1. BiBa6As2P [P2_1/c]: r2SCAN+rVV10 energy above hull (E_hull) 106 meV atom⁻¹, cohesive energy 3.74 eV per atom, mass density 4.70 g cm⁻³, spin-orbit-corrected formation energy per atom -1.184 eV per atom
2. C5H8CuO5 [P2_1/c]: r2SCAN+rVV10 energy above hull (E_hull) 131 meV atom⁻¹, cohesive energy 4.63 eV per atom, mass density 2.16 g cm⁻³